formula & symmetry & case & method & remark & result \\
\hline
Zn$_2$SnO$_4$ (zinc orthostannate) & No. 91 & substitutional hydrogen impurity at the oxygen site, Wyckoff site 8d, coordinated by 3 Zn and 1 Sn at an average distance of 2.04 Å & r2SCAN with HSE06 band edges + a hydrogenic model with r2SCAN's band mass & the host's gap may be too narrow; this method missed its lab check & E(+/0) - E$_{VBM}$ 3.24 eV; E$_{CBM}$ - E(+/0) 0.03 eV \\
HfZrO$_4$ (HZO) & No. 65 & substitutional titanium impurity at the hafnium site & r2SCAN with HSE06 band edges & less sure for a partly filled d or f shell; the host's gap may be too narrow; this method missed its lab check & E(0/−) - E$_{VBM}$ 3.82 eV; E$_{CBM}$ - E(0/−) 1.48 eV \\
Si$_2$ON$_2$ (disilicon dinitride oxide) & No. 36 & substitutional boron impurity at the silicon site & HSE06 & a lower state may be missing; the host's gap may be too narrow; not checked against measurements & E(+/0) - E$_{VBM}$ 0.21 eV; E$_{CBM}$ - E(+/0) 6.38 eV; E(0/−) - E$_{VBM}$ 1.06 eV; E$_{CBM}$ - E(0/−) 5.54 eV \\
β-Si3N4 & P63/m & interstitial Au, net spin 0 μB at charge +1 and 1 μB at charge 0 & r²SCAN & this method missed its lab check & E(+/0) - E$_{VBM}$ 2.51 eV; E$_{CBM}$ - E(+/0) 2.48 eV \\
β-gallium oxide & - & substitutional chromium impurity at the gallium site, 4-fold O-coordinated Ga site, mean distance 1.84 Å, total magnetic moment 0 μB for q = +3 and 1 μB for q = +2 & HSE06 & - & E(3+/2+) - E$_{VBM}$ 0.33 eV; E$_{CBM}$ - E(3+/2+) 3.88 eV \\
nitrogen-on-oxygen substitutional defect in InGaZnO$_4$ (amorphous) & - & 3-site average, replaced O surrounded by 2 Ga and 1 Zn & HSE06 & a learned potential made the glass; not checked against measurements, and a related check on crystals missed & E(+/−) - E$_{VBM}$ 1.64 eV \\
cubic strontium titanate & No. 221 & substitutional ruthenium impurity at the strontium site & r2SCAN with HSE06 band edges & less sure for a partly filled d or f shell; the host's gap is unsure & E(2+/+) - E$_{VBM}$ 1.82 eV; E$_{CBM}$ - E(2+/+) 1.51 eV; E(+/0) - E$_{VBM}$ 2.27 eV; E$_{CBM}$ - E(+/0) 1.06 eV \\
an extra Al atom in fluorosilicate glass (SiOF) with 7% F & - & mean over cells' lowest sites & PBEsol on r2SCAN geometries & not checked against measurements; the glass is a bond-switching model & E(3+/+) - E$_{VBM}$ 1.47 eV; E(+/0) - E$_{VBM}$ 3.89 eV \\
Au adsorbed on free-standing single-layer SnO & - & - & r2SCAN+rVV10 & such values missed their lab check & E(2+/+) - E$_{VBM}$ -0.68 eV; E$_{CBM}$ - E(2+/+) 4.10 eV; (+2/+1) charge transition level relative to the vacuum level -6.53 eV; E(+/0) - E$_{VBM}$ 1.07 eV; E$_{CBM}$ - E(+/0) 2.35 eV; (+1/0) charge transition level relative to the vacuum level -4.79 eV \\
anosovite-type tantalum(V) nitride & - & ruthenium in an interstitial position & G0W0 from r2SCAN + r2SCAN relaxation energies & a lower state may be missing; less sure for a partly filled d or f shell; not converged with the cell's size; not checked against measurements & E(4+/2+) - E$_{VBM}$ 0.49 eV; E(2+/+) - E$_{VBM}$ 1.17 eV; E(+/0) - E$_{VBM}$ 1.70 eV \\
tetragonal magnesium fluoride & - & oxygen in an interstitial position & DD-RSH-CAM & a lower state may be missing; the carriers may be the host's own; a charge may not be stable; the host's gap may be too wide; this method missed its lab check & E(2+/+) - E$_{VBM}$ 1.86 eV; E$_{CBM}$ - E(2+/+) 12.34 eV \\
substitutional Zn on the Sn site in freestanding 1T-SnSe$_2$ monolayer & - & - & r2SCAN+rVV10+SOC & a shallow level, mostly set by the cell's size; depends on the cell's size; the same atoms are lower as another defect; such values missed their lab check & E(2+/+) - E$_{VBM}$ 0.16 eV; E$_{CBM}$ - E(2+/+) 0.92 eV; (+2/+1) charge transition level relative to the vacuum level -6.13 eV \\
B_i (intralayer) in free-standing monolayer 2H-WSe$_2$ & - & - & dielectric-dependent range-separated hybrid r2SCAN & the same atoms are lower as another defect; such values missed their lab check & E(+/0) - E$_{VBM}$ 0.95 eV; E$_{CBM}$ - E(+/0) 1.62 eV; (+1/0) charge transition level relative to the vacuum level -4.81 eV; E(0/−) - E$_{VBM}$ 1.57 eV; E$_{CBM}$ - E(0/−) 1.01 eV; (0/-1) charge transition level relative to the vacuum level -4.20 eV \\
one La interstitial in carbon-doped oxide (SiCOH) with a methyl-to-Si ratio of 1/3 & - & ensemble mean over amorphous models, lowest-energy site in each & PBEsol on r2SCAN geometries & not checked against measurements; the glass is a bond-switching model & E(2+/+) - E$_{VBM}$ 1.37 eV; E(+/0) - E$_{VBM}$ 4.62 eV \\
h-boron nitride & - & substitutional gadolinium impurity at the boron site & DD-RSH-CAM & a charge may not be stable; 4f levels left out & E(2+/+) - E$_{VBM}$ 0.15 eV; E$_{CBM}$ - E(2+/+) 6.58 eV \\
V_Ga point defect in a suspended GaSe monolayer & - & - & rev-vdW-DF2 & its spin or shape changed in this method; such values missed their lab check & E(−/2−) - E$_{VBM}$ 2.58 eV; E$_{CBM}$ - E(−/2−) -0.72 eV; (-1/-2) charge transition level relative to the vacuum level -3.44 eV \\